Computed values

Formula, Symmetry, System, Method, Remark, Result
surface-fluorinated monoclinic ZrO₂(1̄11) (F coverage: 18.0 atoms/nm²), -, "reaction ZrH2* + F* + H2(g) → ZrH3* + HF(g) at a top Zr atom (originally bonded to already come out onto the surface, 6.4 Å from its site, and has 6 F), rebuilt surface, 1.33 nm² simulation cell", rev-vdW-DF2//r²SCAN+rVV10, "not checked against measurements; includes a rearrangement of the surface; the surface has many rebuilt forms, and lower ones may exist; the surface is metastable, as it has a lower form", energy change on ligand uptake 1.62 eV
orthorhombic germanium monoselenide, -, Ge-site B, DD-RSH-CAM, this method missed its lab check, ε(-1/+1) − E_v 0.92 eV; E_c − ε(-1/+1) 0.37 eV
non-crystalline SiO₂ with 4.1 surface OH groups per square nanometer, -, "reaction O-H* + SiMe2Cl2 → O-SiMe2Cl* + HCl (SiMe2Cl2 = dichlorodimethylsilane), 1.45 nm² periodic slab, gas held at 10 Pa", transition-state theory on rev-vdW-DF2//r²SCAN+rVV10, this method missed its lab check on sticking probabilities; one patch of a glass that a learned potential made; the adsorbed and transition states count from slightly different forms of the surface; the reference surface relaxed to a lower form; the slab has a lower form, "Arrhenius activation energy at 250 °C, relative to the adsorbed state 1.02 eV; lg(k/s⁻¹) for the reaction starting from the adsorbed state, 250 °C 1.4"
Al3Sc, Pm-3m, "randomly placed Al atoms on Sc sites, 5.8 per 100 lattice sites, or 23% of the Sc sites", PBEsol, -, minimum Sc–Sc nearest-neighbor distance 3.98 Å; smallest separation between any scandium atom and its nearest aluminum neighbour 2.83 Å; minimum Al–Al nearest-neighbor distance 2.80 Å
"wz-Al₀.₇₅Sc₀.₂₅N containing substitutional C and O at anion-site fractions of 2.08% and 2.08%, respectively", -, "0 GPa, Al₃₆Sc₁₂CN₄₆O quasirandom supercell, single configuration", r²SCAN+rVV10, -, volume/cation 22.44 Å^3; c/a 1.540; average internal structural parameter u 0.3940
low-density a-InGaZnO₄ (ρ = 5.24 g/cm³), -, "O atom (bonded to 2 Ga and 1 Zn; 3.61 Å from the defect) at an O vacancy (charge 0; the missing O was bonded to 1 In and 2 Zn; nearest metals In at 1.7 Å, Zn at 1.7 Å, Zn at 2.9 Å, Ga at 3.1 Å and Ga at 3.3 Å)", r²SCAN, such values missed their lab check; a learned potential made the glass, ¹⁷O quadrupole coupling C_Q (eQV_zz/h) 5.43 MHz; EFG tensor asymmetry 0.19
rock-salt SnP, Fm-3m, -, r²SCAN + Boltzmann transport, this method missed its lab check, phonon-limited electrical resistivity at 295 K 9.09 micro-ohm cm; phonon-limited electrical resistivity at 373 K 11.8 micro-ohm cm; phonon-limited electrical resistivity at 673 K 21.8 micro-ohm cm
polar orthorhombic (Pca21) HfO2 with Lu on 6.25% of the cation sites and Nb on 6.25% of the cation sites, -, "stress-free, one quasi-random Hf28Lu2Nb2O64 cell, uniform polarization reversal with oxygen crossing the cation planes, through Pbcm", LDA, not checked against measurements, activation barrier for ferroelectric switching 158.1 meV per formula unit; total energy change on polarization reversal with the dopant configuration frozen 0.6 meV per formula unit; switched charge density along c divided by two (P_s) 67.0 μC cm⁻²
Sc-atom interstitial in amorphous SiCN:H film material with hydrogen concentration of 39 at.%, -, "charge state +1, ground-state site in each structural model, averaged over models", r²SCAN, the glass is a bond-switching model, QTAIM charge of Sc 1.91 e; M_tot 0 μ_B
the gas-phase ion-pair formation e⁻ + ZrCl(NMe2)2 → Zr(NMe2)2⁺ + Cl⁻ + e⁻, -, -, PBE0-D3(BJ)//ωB97X-D3(BJ), not checked against measurements, thermodynamic energy threshold E_thr at 0 K 7.34 eV
2H-molybdenum disulphide, "P6₃/mmc, #194", "Cu interstitial, using elemental reference phases for the atomic chemical potentials", HSE06, a lower state may be missing; not checked against measurements, defect formation energy with E_F halfway between the VBM and CBM 0.91 eV; q minimizing the formation energy E_f(q) at E_F = E_g/2 above the VBM 1 e; E_form at the VBM (q = +1) 0.19 eV; E_form at the VBM (q = 0) 1.44 eV
polar orthorhombic (Pca21) HfO2 with Ba on 3.12% of the cation sites and compensating vacancies on 1.56% of the O sites, -, "(001) film at 0% biaxial strain, one quasi-random Hf31BaO63 cell, uniform polarization reversal with oxygen crossing the cation planes, through Pbcm", r²SCAN+rVV10, -, transition-state volume per cation 32.79 Å^3; calculated E_g (at the transition state) 4.06 eV
one Ru atom adsorbed on free-standing monolayer h-BN with a six-atom (one-ring) hole whose 6 rim atoms are each capped by one H, -, -, HSE06+rVV10 on r²SCAN+rVV10 geometries, the same calculation in r2SCAN+rVV10 missed its lab check; a lower site may be missing; the atom pulls one of the sheet's from its place; a lower state that displaces an atom of the sheet isn't counted, "binding energy at the most stable site, relative to the free atom (positive = bound) 1.40 eV; ΔE_min (ref. adatom on pristine sheet) -0.60 eV"
reaction MoOCl(NH₂)(g) + e⁻ → MoOCl⁻(g) + NH₂(g), -, -, PBE0-D3(BJ)//ωB97X-D3(BJ), not checked against measurements; a ground state's spin is unsure, thermodynamic energy threshold E_thr at 0 K 2.36 eV
bare W(110) surface, -, "ordered monolayer of the thiol C7H8S (R-SH → RS* + ½ H2, R = benzyl), coverage 3.54 molecules nm⁻², 1 per surface cell", rev-vdW-DF2, this kind of calculation missed its lab check; such changes were mostly too negative, WF shift vs. uncoated substrate -1.66 eV
non-crystalline HfO₂ with 6.7 surface OH groups per square nanometer, -, "reaction Hf(NEtMe)4 → HfC12H32N4(H)* (in which the surface's O-H bond parts, with what it took from the surface in brackets; Hf(NEtMe)4 = tetrakis(ethylmethylamido)hafnium) at a full inhibitor layer of trimethoxy(propyl)silane (bound by Si(nPr)(OMe)3 + H* → SiC5H13O2* + CH4O; 2.5 per nm²), surface cell area 1.19 nm²", ωB97M-V//r²SCAN+rVV10, not checked against measurements; one patch of a glass that a learned potential made; other bonds change too, "reaction energy to the adsorbed products, relative to the separated reactants -0.05 eV"